Computed values

| Compound | Symmetry | System | Method | Remark | Result | experiment |
|---|---|---|---|---|---|---|
| PtLaSr | Cmcm | (0 1 0) face | PBE | - | work function 2.42 eV | - |
| CdRb₂F₄ | I4/mmm | - | rev-vdW-DF2 | - | net magnetic moment 0.00 μB/atom | - |
| Bi₂AcO₄I | P4/mmm | - | r2SCAN+D4 | - | net magnetic moment 0.00 μB/atom | - |
| VRh | Cmmm | - | r2SCAN+rVV10 | - | largest atomic moment 0.45 μB; magnetisation 0.00 T; size of the spin polarisation at Fermi level 0.0 %; lead of parallel spins over the best other order -3 meV per magnetic atom | - |
| 2H-C layer 10 µm thick doped at 5×10¹⁵ cm⁻³ | - | - | PBE bands corrected to HSE06 with PBE electron-phonon scattering, in an energy-diffusion equation | - | field at which electrons ionise 10⁴ times per cm 6.77 MV/cm | - |
| Ag₃Cs₂Te₂F | C2/m | - | r2SCAN+rVV10 | - | formation energy -1.06 eV/atom | - |
| TlBaGeH | P3m1 | (11-20) face | r2SCAN+rVV10 | - | surface energy 0.81 J/m2 | - |
| Ir3P2 | P-4m2 | - | r²SCAN | - | calculated band gap 0.00 eV | - |
| TlSi₂P₂ | C2/m | - | r2SCAN+rVV10 | - | net magnetic moment 0.00 μB/atom | - |
| PdZr₂H₂ | I4/mmm | - | PBE | - | net magnetic moment 0.00 μB/atom | - |
| boron in the (001) face of silicon at +3 percent strain with the antimony chemical potential set to Δμ = −0.12 eV | - | - | r2SCAN | - | surface energy 0.397 J/m²; distance to a phase boundary 0.97 eV; segregation energy 0.221 eV | - |
| Ni₃La | R-3m | hydrogen interstitial defect | r²SCAN | - | binding energy of one added H atom 0.36 eV; volume that one added H atom takes up 3.6 Å³; change of the cell's net moment with one H atom added -0.89 μB | - |
| AlBiTeO₆ | P312 | - | r2SCAN+D4 | - | net magnetic moment 0.00 μB/atom | - |
| ZrFe2Ge2 | I4/mmm | - | r²SCAN | - | density 7.51 g/cm³; energy above competing phases 50 meV/atom; cohesive energy 4.91 eV/atom; states at Fermi level 0.27 per eV per atom | - |
| LaSiTe | P21/m | no spin | r²SCAN | - | formation energy -1.04 eV/atom | - |
| thallium bismuth ditelluride (TlBiTe₂) | R-3m | - | r²SCAN | - | volume 35.7 Å³/atom | - |
| Nb3B3C | Cmcm | (111) surface | r²SCAN | - | work function 4.06 eV | - |
| beryllium-doped BP with a dopant concentration of 10^19.8 cm⁻³, grown at 1100 °C and anion share 0.25 | - | - | HSE06 (33% exact exchange in cubic BN) with charge corrections | - | acceptor level 0.0820 eV | - |
| fcc lanthanum(III) hydride | - | - | PBE | - | density 5.46 g/cm³; energy above competing phases -21 meV/atom; cohesive energy 3.33 eV/atom; states at Fermi level 0.02 per eV per atom | density 5.26 g/cm³ |
| CoPt4CuAl2 | Amm2 | - | PBEsol | - | formation energy -0.64 eV/atom | - |
| Ag2SiSe3 | P-1 | - | HSE06 | - | calculated band gap 2.05 eV | - |
| Ni₃Sc | Pmmn | - | r²SCAN | the magnetic order is undecided | net magnetic moment 0.00 μB/atom | - |
| GaAs with 35% AlAs, doped with 10^16.4 cm⁻³ Zn, grown at 675 °C with anion share 0.38 and 10^−1 bar of hydrogen, annealed at 400 °C | - | - | r2SCAN | - | log10 of the holes per cm³ 16.39; acceptor level 0.0438 eV; supersaturation -1.11 eV | - |
| H₃C–Si–CH₂–Si–H dimer under +1.5% strain | - | - | r2SCAN ΔSCF with a full core hole | - | Si 2p shift of the left atom 0.62 eV; Si 2p shift of the right atom 0.39 eV | - |
| GaIr | P2₁3 | (2 1 0) face | r²SCAN | - | surface energy 1.78 J/m2 | - |
| Al₄AsSb₃ film of thickness 1.4 µm and doping density 2.2 × 10^16 cm^-3 | - | - | golden-rule ionisation rates on PBE orbitals with energies matched to HSE06 | - | electrons' ionisation threshold 2.95 eV | - |
| dilithium sulfate (Li₂SO₄) | I-42d | - | r²SCAN | - | calculated band gap 6.94 eV | - |
| threefold-coordinated oxygen vacancy adjacent to Mg in HfO₂ at Δμ(O) = −4.5 eV | - | - | HSE06 | Fermi level 2 eV below the conduction edge | formation energy 2.04 eV | - |
| niobium-doped MoTe₂ with a dopant concentration of 10^18.5 cm⁻³, grown at 650 °C and anion share 0.3 | - | - | r2SCAN | - | log10 of the holes per cm³ 18.35; acceptor level 0.0649 eV; log10 of the solubility per cm³ 20.89; supersaturation -0.774 eV | - |
| AlSb, doped with 10^17.5 cm⁻³ Zn, grown at 400 °C with anion share 0.27 and 10^−1 bar of hydrogen, annealed at 400 °C | - | - | r2SCAN | an upper limit | log10 of the compensating charge per cm³ 12 | - |
| strontium thiocyanate (Sr(SCN)₂) | C2/c | - | HSE06 | - | calculated least direct gap 5.08 eV | - |
| cubic MgPb₂TeO₆ | - | - | HSE06 | - | calculated least direct gap 4.22 eV | - |